Task: estimate the hybrid DFT (HSE06) result for Mo substituting for Ta in TaNbW6 [P4/mmm] (1 in 4).
Answer: energy of substitution 0.17 eV

Task: estimate the DFT (PBEsol) result for the Si_Al defect (site 3 of 4) in ScHf3Al8 [P3m1] (substituted fraction x = 1/24).
Answer: energy of substitution -0.10 eV

Task: estimate the r2SCAN+SOC result for the Hf_Sc defect in Sc2ZnAl3 [R-3m] (substituted fraction x = 1/8) (remark: doubtful: it includes the strain energy of another functional's geometry).
Answer: energy of substitution 0.22 eV

Q: What does r2SCAN+rVV10 give for Si substituting for Cr in TiCr2 [Fd-3m] (1 in 16)?
A: The energy of substitution is -1.57 eV.

Task: estimate the DFT (PBEsol) result for the Si_Ge defect in TiRuFeGe [F-43m] (substituted fraction x = 1/8).
Answer: energy of substitution -0.82 eV

Q: What does N12 give for the Zr_Nb defect (site 1 of 2) in triclinic NbS3 (substituted fraction x = 1/8) (remark: doubtful: it includes the strain energy of another functional's geometry)?
A: The energy of substitution is -1.17 eV.

Task: estimate the PET-OMAD-S (machine-learned potential) result for Pt substituting for Rh (next to 10 Ir and 2 Rh) in Ir5Rh3 [Cmmm] (1 in 12).
Answer: energy of substitution 0.21 eV

Task: estimate the BEEF-vdW result for Pb substituting for In in Mg7In [Fm-3m] (1 in 8) (remark: doubtful).
Answer: energy of substitution 0.18 eV

Task: estimate the MACE-MPA-0+D3(BJ) (machine-learned potential) result for the Re_Pb defect in β-PbO2 [P4_2/mnm] (substituted fraction x = 1/8).
Answer: energy of substitution -3.27 eV

Q: What does optB88-vdW give for the Al_Si defect in tetragonal FeSi2 (substituted fraction x = 1/36) (remark: doubtful: it includes the strain energy of another functional's geometry)?
A: The energy of substitution is -0.57 eV.

Task: estimate the DFT (r2SCAN) result for Cl substituting for S in LiYbS2 [R-3m] (1 in 14) (remark: doubtful).
Answer: energy of substitution -1.86 eV

Task: estimate the r2SCAN+SOC result for Sb substituting for Si in SrAl3Si [I4mm] (1 in 5).
Answer: energy of substitution 0.14 eV

Task: estimate the rev-vdW-DF2 result for the Cd_Ag defect (next to 6 Ag and 6 Pt) in Pt2Ag3 [R-3m] (substituted fraction x = 1/21) (remark: doubtful: it includes the strain energy of another functional's geometry).
Answer: energy of substitution -0.47 eV

Q: What does DFT (PBEsol) give for the S_O defect in Nb2O2F3 [C2/c] (substituted fraction x = 1/8)?
A: The energy of substitution is 3.46 eV.

Task: estimate the MACE-MPA-0 (machine-learned potential) result for the S_O defect in delafossite YCuO2 [R-3m] (substituted fraction x = 1/26).
Answer: energy of substitution 3.19 eV

Q: What does PET-OMAD-S (machine-learned potential) give for the Al_Cu defect in Cu3Au-type PtCu3 (substituted fraction x = 1/24)?
A: The energy of substitution is -1.85 eV.